According to rVV10, TaPt2SSe5 (space group Cm, No. 8) has a volume per atom of 22.7 Å3/atom.
At the GGA-PBEsol level, Pd3Au2Al (space group Cmmm) shows a DOS near E_F (about ±0.4 eV) of 0.302 states/eV per atom.
At the MS1 level, BaMg2AuZn(100) (space group I4mm, No. 107) (6.7 Å film) (remark: doubtful: it includes the strain energy of another functional's geometry) shows a surface formation energy of 0.71 J m⁻².
At the PET-OMat-S (machine-learned potential) level, Pb2Sn2SeTe3 (space group R-3m, No. 166) (remark: without LO-TO splitting) shows a highest optical phonon frequency at Γ of 135 cm⁻¹.
At the HISS level, KNaPdS2(010) (space group Cmc2_1, No. 36) (22.0 Å film) shows a calculated smallest valence-to-conduction band gap at the same k-point of 2.241 eV.
According to PET-OMat-S (machine-learned potential), Hf4InGaC2 (space group C2/m, No. 12) has a volume per atom of 17.2 Å3/atom.
At the rev-vdW-DF2 level, Ta substituting for Sn in 2H-SnS2 (space group P-3m1) (1 in 9) (remark: doubtful) shows a total spin moment m_s of the cell of 0.396 μ_B and a maximum site-projected spin moment of 0.113 μ_B.
According to HSE06 hybrid DFT, a sheet of ZrNbSe4 has a calculated energy separation between the highest filled and lowest empty states of 0.000 eV.